Computed values

Formula; Space group; Method; Result
Pu2Ni2In; P4/mbm; DFT (r2SCAN); "shear modulus 36 GPa; Young's modulus E 96 GPa"
Hf4ZnN2; Cmcm; r2SCAN, with faces that a learned potential relaxed and DFT didn't; formation energy of a 5 nm nanoparticle from MLIP-relaxed slabs (no DFT relaxation) -0.965 eV per atom